When the (100) face of LaPtGe₃ [I4mm] (6.7 Å thick layer) is calculated with WC, the work function φ is 4.02 eV.
We ran optB86b-vdW on the (100) face of CaMgGe [Pnma] (7.4 Å thick layer) and found that its work function φ is 2.49 eV.
When the (001) face of ZrCuSi [Pnma] (14.4 Å thick layer) is calculated with PBEsol, the work function φ is 3.49 eV.
When the (001) face of Sc₂Ti₂Sn₂N [I4/mmm] (22.1 Å thick layer) is calculated with LDA, the work function φ is 3.81 eV.
We ran r2SCAN+SOC on the (110) surface of V2Pt3 [I4/mmm] (7.6 Å film) and found that its work function φ is 4.94 eV.
We ran PBEsol on the (010) surface of Hf5ZrRu6 [Cmmm] (20.5 Å film) and found that its work function φ is 4.38 eV.
We ran HSE06 on a slab model of the (100) surface of Pd₅Au₇ (~13 Å thick ({10-12} of the parent hexagonal lattice)) and found that its work function φ is 5.19 eV.
We ran r2SCAN on the (010) face of Ca₂Ni [Pnma] (3.9 Å thick layer) and found that its work function φ is 2.89 eV.
We ran r2SCAN on the (112̄0) face of Sc₂O [P3̄m1] (4.8 Å thick layer) and found that its work function φ is 3.08 eV.
We ran LDA on the (100) face of TaGeSb [P4/nmm] (5.6 Å thick layer) and found that its work function φ is 4.84 eV.
When a (110) film of Y4PtIn3 (about 10 Å thick (on the ordered crystal's own axes)) is calculated with vdW-DF2, the work function φ is 3.81 eV.
We ran r2SCAN on the (010) surface of CaMg5Ag2 [Immm] (4.3 Å film) and found that its work function φ is 3.34 eV.
We ran PBEsol on the (11-20) surface of Ag3Cu [P-6m2] (7.0 Å film) (remark: doubtful: the cells may differ in a second way, such as a distortion that only some of them made, so their differences needn't come from the stated change) and found that its work function φ is 4.45 eV.
We ran TASK on the (010) surface of Ta3Mo [Immm] (9.2 Å film) and found that its work function φ is 4.53 eV.
We ran HSE12s on the (100) face of Au₈In [C2/m] (4.3 Å thick layer) (remark: doubtful) and found that its work function φ is 4.92 eV.
When the (110) face of La₂YNi [P4mm] (4.9 Å thick layer) is calculated with HSE06, the work function φ is 2.58 eV.